Calculated properties

Mn3Fe2Sb(PO4)6 in P1 | r2SCAN+U | elastic tensor component C44: 50.0 GPa | elastic tensor component C55: 49.7 GPa | elastic tensor component C66: 37.2 GPa | elastic tensor component C14: 1.8 GPa | elastic tensor component C15: 12.7 GPa | elastic tensor component C16: -3.8 GPa
C16H12CdN6S4 in P21/c | r2SCAN+rVV10 | dNN(N–H): 1.03 Å | dNN(C–H): 1.08 Å | dNN(C–N): 1.17 Å | dNN(C–C): 1.35 Å | dNN(C–S): 1.63 Å | dNN(Cd–N): 2.30 Å
Gd2Ag in I4/mmm | r²SCAN | magnetic moment per atom: 5.3 μB/atom
Nb2CS MAX phase in P63/mmc | r²SCAN | reflectance (λ = 450 nm): 38 % | reflectance (λ = 550 nm): 63 % | reflectance (λ = 633 nm): 68 % | reflectance (λ = 650 nm): 69 %
BaEuPBr in R3m | r2SCAN+rVV10 | modulus of the europium nuclear quadrupole coupling e²Qq/h: 186 MHz | highest nuclear quadrupole resonance frequency of europium: 55.8 MHz | EFG tensor eigenvalue Vzz for P: 1.21 ×10²¹ V/m² | P quadrupolar asymmetry parameter ηQ: 0.00 | EFG tensor eigenvalue Vzz for Br: -1.91 ×10²¹ V/m² | Br quadrupolar asymmetry parameter ηQ: 0.00
C17H10N4O5 in C2/c | HSE06 | theoretical minimum direct band gap: 2.88 eV | theoretical Eg (with SOC): 2.86 eV
Tl3Mg2NiF9 in P-3m1 | r2SCAN+U shifted to the HSE06 gap | photon energy hν at the 1 per micron onset of direct absorption: 4.96 eV | theoretical excess of the optical onset over the energy gap: 0.08 eV | photon energy hν at the 10 per micron onset of direct absorption: 5.70 eV | 589 nm absorption coefficient due to k-conserving transitions: 0.00 per μm | theoretical maximum power conversion efficiency of a 0.5 μm thick solar cell from direct absorption: 0.0 %
Cs3KNa2I6 in C2/m | r2SCAN+rVV10 | dNN(Na–I): 3.26 Å | dNN(K–I): 3.45 Å | dNN(Cs–I): 3.72 Å
Cs3BaPb2Br9 in P-3m1 | r2SCAN+rVV10 | electron effective mass: 0.51 m₀
trilithium niobate in Pmn21 | r²SCAN | K/G: 2.07 | speed of longitudinal sound waves: 5.61 km s⁻¹ | S-wave velocity VS: 3.04 km s⁻¹ | average acoustic velocity: 3.39 km s⁻¹ | θ_Debye: 452 K | theoretical minimum κL: 1.3 W/mK
La3Ni2Pd2Si4 in Immm | r²SCAN | N_5d(EF) of La in states/(eV·La atom): 0.76 | N_4f(EF) of La in states/(eV·La atom): 0.071 | N_3d(EF) of Ni in states/(eV·Ni atom): 0.59 | N_4d(EF) of Pd in states/(eV·Pd atom): 0.36 | N_3p(EF) of Si in states/(eV·Si atom): 0.48
BaCu3 in R-3m | r²SCAN | ε″ (interband, 3 eV): 6.3 | ε″ (interband, 5 eV): 4.1